Computed values

[PBEsol] CdSiCS in P3m1, No. 156: lowest optical phonon at the zone centre (negative if imaginary) = 78.00 cm⁻¹